Formula  Symmetry  Theory  Real dielectric function ε<sub>1</sub>(633 nm)  ε<sub>2</sub> at 633 nm
potassium cobalt osmium phosphide KCoOsP<sub>2</sub>  No. 119  DFT-r2SCAN  9.1  14
W-Mo compound WMo<sub>5</sub>  No. 12  DFT-r2SCAN  3.5  31
SrRh6Si3As  P-6m2  DFT-r2SCAN  5.3  24
NiPtAl  I4mm  DFT-r2SCAN  -4.1  12
TaWSi4  C2/m  DFT-r2SCAN  20  11
Ge<sub>2</sub>OSc<sub>2</sub>Sr<sub>2</sub>  No. 139  DFT-r2SCAN  5.3  11
Nb<sub>2</sub>NiS<sub>4</sub>Se  No. 63  r2SCAN+rVV10  4.3  14
ZrPdZnIn  F-43m  DFT-r2SCAN  1.5  15